Computed values

formula, symmetry, system, theory, result
In2O(AsO4), "P-1, no. 2", -, DFT (r2SCAN), hole mass (at 14° from [1−11]) 1.5 m_e; hole mass (at 25° from a) 4.4 m_e; hole mass (at 18° from [111]) 8.6 m_e
TmNi2Al3, "P6/mmm, no. 191", -, DFT (r2SCAN), permittivity at 633 nm (ε1) -0.43; permittivity at 633 nm (ε2) 12
NpH2Cl8, C2/m, -, r2SCAN+rVV10, effective density of valence states at 300 K 1.9e+20 per cm³; distance to the next valence band of its spin 0.07 eV; distance to the valence top of the other spin 0.02 eV
HfFeSb, F-43m, 121Sb Mössbauer spectrum, DFT (r2SCAN), isomer shift against InSb (Sb) 2.95 mm/s; quadrupole coupling (Sb) 0.00 mm/s